Computed values

LaSbP$_{2}$ (Cm, #8), Ba substitutional on La ($\mathrm{Ba_{La}}$), 11.1% Ba doping | r²SCAN+D3(BJ) | theoretical gap between filled and empty levels: 0.000 eV
Sn$_{3}$S$_{4}$Se$_{2}$, As substitutional on Se ($\mathrm{As_{Se}}$) in a sheet, 25% As doping | HSE06 | theoretical gap between filled and empty levels: 0.000 eV
vanadium oxide V$_{3}$O$_{7}$ (Pmmn, #59) | HISS | theoretical gap between filled and empty levels: 2.525 eV | largest spin moment on one atom: 0.781 μB
hafnium gold nitride HfAuN (R-3m, #166) | PBEsol+SOC | theoretical gap between filled and empty levels: 0.000 eV
rhombohedral graphite (C) (R-3m) | HISS (remark: doubtful: the k-points may have missed a band edge, or a crossing of bands) | theoretical gap between filled and empty levels: 0.047 eV
CsC$_{2}$O$_{2}$ (C2/m, #12), N substitutional on C ($\mathrm{N_{C}}$), 1 of 16 replaced | PBEsol | theoretical gap between filled and empty levels: 0.706 eV
Ga$_{8}$P$_{5}$As$_{3}$ (P3m1, #156), neutral P-on-Ga antisite defect ($\mathrm{P_{Ga}}$) (site 3 of 8), 48-atom supercell | DD-PBE0 | theoretical gap between filled and empty levels: 0.573 eV
cesium silver copper bromide Cs$_{2}$AgCuBr$_{6}$ (I4/mmm, #139), Ba substitutional on Cs ($\mathrm{Ba_{Cs}}$), 12.5% Ba doping | r2SCAN | theoretical gap between filled and empty levels: 0.000 eV
iron silicide FeSi$_{2}$ (Cmce, #64), Cu substitutional on Fe ($\mathrm{Cu_{Fe}}$) (site 2 of 2), 1 of 8 replaced | HSE06 | theoretical gap between filled and empty levels: 0.000 eV
Ca$_{4}$ZnSn$_{2}$ intermetallic (R-3m, #166), Si substitutional on Sn ($\mathrm{Si_{Sn}}$), 1 of 8 replaced | HSE06 | theoretical gap between filled and empty levels: 0.000 eV
gallium telluride Ga$_{2}$Te$_{5}$ (I4/m, #87), Cu substitutional on Te ($\mathrm{Cu_{Te}}$) (4-fold site), 1 of 20 replaced | LDA | theoretical gap between filled and empty levels: 0.000 eV
niobium selenide Nb$_{2}$Se, W substitutional on Nb ($\mathrm{W_{Nb}}$) (13-fold site) in a sheet, 1 of 16 replaced | vdW-DF-cx | theoretical gap between filled and empty levels: 0.000 eV